When SiH3SiH2 adsorbed on (CH3)3CN-precovered Mo(110) with 2.9 (CH3)3CN per nm² (slab area 1.75 × 10⁻¹⁴ cm² per cell) is calculated with r2SCAN+rVV10//rev-vdW-DF2 (remark: the same calculation in rev-vdW-DF2 missed its lab check on clean surfaces; an adsorbed state may be short-lived; the clean surface's cell may differ in width), the ΔΔE_ads vs. clean surface (positive = weaker binding) is 0.08 eV.
When the reaction Ru(EtCp)2(g) + Al(CH3)3(g) → RuAl(s) + 2.12 cyclo[C(CHCH3)CHCHCHCH](g) + 7/10 H2(g) + 2.16 CH4(g) is calculated with r2SCAN+rVV10//rev-vdW-DF2 (remark: this method missed its lab check, putting depositions too far uphill), the reaction energy (electronic) is 0.38 eV, the Gibbs free energy change at 200 °C for gaseous reactants and products each at 1 bar is -1.72 eV, the Gibbs free energy change at 300 °C for gaseous reactants and products each at 1 bar is -2.11 eV and the Gibbs free energy change at 400 °C for gaseous reactants and products each at 1 bar is -2.49 eV.
When nitrogen vacancy (V_N) in the vicinity of the Al2O3/GaN(0001) interface (0.9 Å into the GaN from interface 2, the N face, (000-1), of GaN against Al2O3, total charge +2, reaction: H in the N vacancy → the vacancy + H on a nearby anion) is calculated with r2SCAN + transition-state theory with a kT/h prefactor (remark: one path at one site in one model; not checked against measurements), the log10(kf/s⁻¹) with zero-point energy correction at 125 °C is -12.2 and the log10(kf/s⁻¹) with zero-point energy correction at 400 °C is -1.7.
We ran rev-vdW-DF2 on solid C8H18Ge2 (SMILES [CH3][Ge]([CH3])([CH3])[C]#[C][Ge]([CH3])([CH3])[CH3]) (molecular solid, P21/c, 2 f.u. per primitive cell, assumed isostructural with the silicon analogue) (remark: this method missed its lab check on differences between like compounds; melting and decomposition are ignored; a very soft mode may overstate the entropy and pressure; this functional's sublimation energies depend on the pseudopotentials) and found that its log10 of the -50 °C saturation vapor pressure in Pa is -1.4, its log10 of the 0 °C saturation vapor pressure in Pa is 1.9, its log10 of the 25 °C saturation vapor pressure in Pa is 3.1, its log10 of the 50 °C saturation vapor pressure in Pa is 4.1 and its sublimation temperature at 1 Torr vapor pressure is 278 K.
When the reaction 1/2 [RhCl(CO)2]2(g) + 1/4 N2H4(g) → Rh(s) + 2 CO(g) + 1/4 N2(g) + HCl(g) is calculated with CCSD(T) with measured sublimation enthalpies, the ΔHr at 298 K is 0.62 eV.
When tetragonal ZrO2 in P42/nmc with Sn at 6.25% of the cation sites and uncompensated O vacancies at 3.12% of the O sites (stress-free, Zr30Sn2O62 SQS supercell, one configuration) is calculated with DFT (r2SCAN) (remark: the same calculation in r2SCAN+rVV10 missed its lab check), the energy above the polar orthorhombic phase (Pca2_1) is 9.0 meV per formula unit.
When W on Pb's site in Pb2ZrTiO6 (R3m) (on the 3a site with 9 O neighbours at a mean 2.77 Å) is calculated with r2SCAN with HSE06 band edges (remark: spin-orbit coupling matters here, and is left out; less sure for a partly filled d or f shell; the host's gap is unsure), the (0/2+) CTL above the VBM is 2.86 eV, the (0/2+) CTL below the CBM is 1.02 eV, the (2-/0) CTL above the VBM is 3.13 eV and the (2-/0) CTL below the CBM is 0.75 eV.
We ran r2SCAN+rVV10 on antipolar orthorhombic (Pbca) HfO2 with Sn on 3.12% of the cation sites (stress-free, one quasi-random Hf31SnO64 cell) and found that its cell volume per cation is 32.87 Å³.
We ran HSE06 on r2SCAN geometries on an In atom (neighbours O at 2.07, 2.09, 2.12 and 2.26 Å; nearest metal Ga at 2.81 Å; 2.02 Å from the defect) at an O vacancy holding one H (charge 0; as H on metal; the missing O was bonded to 2 In, 1 Ga and 1 Zn; nearest metals Zn at 1.9 Å, Ga at 1.9 Å, In at 2.0 Å, In at 2.4 Å and Zn at 3.2 Å) in amorphous InGaZnO4 cooled from the melt at 3 K/ps (remark: not checked against measurements; a learned potential made the glass; it may ionize in a larger cell; this method's Ga and In couplings were 30 to 70% too small in two measured radicals; the isotropic part lacks core polarization; this form is never the stable one in HSE06) and found that its A_iso(¹¹⁵In) is 1634 MHz, its smallest-magnitude principal value of the ¹¹⁵In hyperfine tensor is 1563 MHz, its second-strongest principal hyperfine coupling to the indium-115 nucleus is 1570 MHz and its largest-magnitude principal value of the ¹¹⁵In hyperfine tensor is 1768 MHz.
We ran r2SCAN+rVV10 on polar orthorhombic (Pca21) HfO2 ((011) film at -1% biaxial strain) and found that its cell volume per cation is 32.73 Å³, its avg. polar displacement of anions vs. ideal fluorite lattice sites is 0.293 Å and its σ∥ (mean in-plane stress, tensile positive) is -4.1 GPa.
We ran B3LYP-D4/C-PCM on the first transition state in the aqueous cleavage of the Si-O bond of Si(CH3)3-OSiH3 (a cluster model of a low-k organosilicate) by water (helped by H2SO4) (3 further explicit waters, etchant at 1 mol/L, its parts already together, associative path; at this point: Si-O forms and H transfer) and found that its Si–O distance to the leaving group is 1.894 Å, its imaginary frequency magnitude is 104 1/cm, its silicon–oxygen separation along the forming bond is 2.339 Å and its angle between the forming bond and the leaving-group bond is 177 °.
When a single Ir adatom on a 3% biaxially stretched Ir(111) surface is calculated with r2SCAN+rVV10 (remark: this method missed its lab check on metal adatoms; the program warned about an electronic state), the energy change on adsorbing an isolated atom on the surface (negative if bound) is -6.068 eV.